Simulation summary

C$_{8}$H$_{6}$N$_{2}$O$_{2}$Se$_{4}$ (P$\bar{1}$) (+0.8% equibiaxial strain in (100)) was studied in mTASK, where its hole mass (harmonic mean over directions) equals 0.631 m_e.